Computed values

Compound, Symmetry, Case, expt., Functional, Remark, Result
ordered MoSe0.5Te1.5, P-6m2, -, -, DFT-r2SCAN, -, calculated smallest direct gap 0.582 eV
Pt2LiZn, P4/mmm, -, -, PET-OMAD-S (machine-learned potential), -, lowest optical phonon at the zone centre (negative if imaginary) 96.37 cm⁻¹
PbGe2Se3, P-3m1, -, -, MACE-MPA-0 (machine-learned potential), -, volume 25.0 Å³ per atom
WMoS2Te2, Pm, uniaxially strained by +1.6% along [010], -, PBE+D3(BJ), -, volume 21.5 Å³ per atom
Mg5Zn2O7, I4/mmm, -, -, DFT-PBE, -, calculated smallest direct gap 3.186 eV
Ge2SiN4, Pm, +1.2% shear strain between [001] and [010], -, DFT-PBE, -, mean electron effective mass 0.35 electron masses
diiron arsenide (Fe2As), P4/nmm, (100)-layered antiferromagnetic order, "Fe2As (Cu2Sb type, P4/nmm): ordered moment 2.05 μB (for Fe, M(II) site)", DFT-PBEsol, -, density of states within about 0.2 eV of the Fermi level 1.421 states/eV per atom; largest spin moment on one atom 1.951 μB; energy relative to the ferromagnetic start 89.08 meV per Fe atom
Ge2Sb2S5, Cm, biaxially strained by +1% in the (001) plane, -, HSE06@PBE, -, calculated smallest direct gap 0.638 eV
rhombohedral bismuth ferrite, R3c, at 5 GPa, "BiFeO3 (perovskite): saturation moment per atom 0.01 μB (in a saturating field, 5 K, weak ferromagnetism of canted antiferromagnet, epitaxial film, SQUID magnetometry)", LDA+U, -, net magnetic moment 0.00 μB per atom
WSi3O8, C2/m, -, -, DFT-PBE, without LO-TO splitting, highest zone-center phonon frequency 847 cm⁻¹
ZrPtS4, C2/m, -0.8% uniaxial strain along [001], -, PBE0@PBE, -, calculated band gap 1.71 eV
K6ZnSe4, P63mc, -, -, DFT-r2SCAN, -, volume 32.3 Å³ per atom